DFT results

r²SCAN, over all directions gives Sr2BaAs2S6 (Cc, monoclinic) a CBM effective mass of 2.22 m₀.

r²SCAN+rVV10 gives the (110) surface of Cs8BaNi5Te10 (Cm) (remark: from the mean of two faces 0.4 eV apart) a semilocal ionization energy of 2.88 eV and a depth of the conduction band minimum below the vacuum level in semilocal DFT of 2.12 eV.

HSE gives Rb5Gd2Sc3O10 (rubidium gadolinium scandium oxide) (Cmcm, orthorhombic) a theoretical minimum vertical gap between the valence and conduction bands of 5.02 eV and a theoretical SOC-corrected band gap of 4.96 eV.

r²SCAN+U predicts that GdBi22Cu8ScO48 (C2) (remark: the magnetic order is undecided) has a largest atom-resolved magnetic moment of 6.85 μB, a spontaneous magnetization of 0.07 T and an energy of the lowest non-ferromagnetic order relative to the ferromagnetic state of 0.0 meV per magnetic atom.

r²SCAN gives GaSi3C3N (R3m, rhombohedral) a ΔE vs. competing phases of 52 meV atom⁻¹.

r²SCAN gives CaYZnSbTe2 (R-3m) a magnetic moment of 0.00 Bohr magnetons per atom.

r²SCAN gives a (0001) slab of Nb5NiGe3 (niobium nickel germanide) (P63/mcm, hexagonal) a surface formation energy of 2.01 J m-2.

r²SCAN predicts that In14MnMgLiAs16 (C2, monoclinic) has a largest atom-resolved magnetic moment of 4.03 μB, a spontaneous magnetization of 0.05 T, a magnitude of the spin polarisation of the Fermi-level density of states of 61 % and an energy of the lowest non-ferromagnetic order relative to the ferromagnetic state of 41 meV per magnetic atom.

r²SCANh predicts that NaDyO2 (sodium dysprosium oxide) (I41/amd, tetragonal) (remark: 4f levels left out) has a theoretical band gap of 5.68 eV.

r²SCAN predicts that zinc-blende BAs(210) (remark: may be polar) has a surface formation energy of 1.83 J m-2.

r²SCAN gives intermetallic Nd4Ni4In (Immm, orthorhombic) a ρ_calc of 7.76 g/cm3, a ΔE vs. competing phases of 5 meV atom⁻¹ and a density of states at the Fermi energy of 0.72 per eV per atom.

r²SCAN gives intermetallic Sc7Co12Ni5 (P-43m, cubic) a magnetic moment of 0.63 Bohr magnetons per atom.